crystal & method & remark & site-to-site standard deviation of the +1/-1 thermodynamic transition level [eV] \\
\hline
single Cl-for-O substitution in an amorphous InGaZnO4 model obtained by cooling at 270 K ps⁻¹ & HISS & a learned potential made the glass; not checked against measurements; some of its traps are shallow in r2SCAN, and may ionise in a larger cell & 0.20 \\